DFT results

BiAlTeO6 (P312, No. 149), temperature: 900, carriers: electrons, doping: 19 by DFT-r2SCAN → μ_e (AMSET, 900 K, second-best axis) 2 cm²/(V s), relative contribution of polar optical phonons to electron scattering in the pure crystal at 900 K 96 %, intrinsic electron–polar-phonon scattering rate at 900 K 755.8 per ps, electron drift mobility μ computed using AMSET at a carrier density of 10¹⁹ cm⁻³ and 900 K 2 cm²/(V s), electron conductivity σ_n at 900 K (10¹⁹ electrons/cm³, AMSET) 4 S/cm, maximum n-type power factor along the best axis at 900 K (AMSET) 3.1 μW/(cm K²)
BaMg2O3 (Immm), temperature: 900, carriers: electrons, doping: 19 by DFT-r2SCAN → μ_e (AMSET, 900 K, second-best axis) 3 cm²/(V s), relative contribution of polar optical phonons to electron scattering in the pure crystal at 900 K 100 %, intrinsic electron–polar-phonon scattering rate at 900 K 791.6 per ps, electron drift mobility μ computed using AMSET at a carrier density of 10¹⁹ cm⁻³ and 900 K 3 cm²/(V s), electron conductivity σ_n at 900 K (10¹⁹ electrons/cm³, AMSET) 5 S/cm, maximum n-type power factor along the best axis at 900 K (AMSET) 5.2 μW/(cm K²)